First-principles data

DFT-HSE06 run on ScPdSi in Pnma, (001) surface, 3.7 Å film finished: density of states N(E) averaged over approximately EF ± 0.2 eV = 0.621 states/eV per atom
DFT (LDA) run on Mg3Y3PtSi2(10-10) surface in P-62m, hexagonal, film thickness 18.6 Å finished: workfunction = 2.7 eV
DFT (LDA) run on Cu5O8 in F-43m, cubic finished: density of states N(E) averaged over approximately EF ± 0.4 eV = 1.109 states/eV per atom, highest spin moment of any atom = 0.002 Bohr magnetons
DFT-r2SCAN run on Ba2UNiO6 in Fm-3m, cubic finished: highest spin moment of any atom = 1.611 Bohr magnetons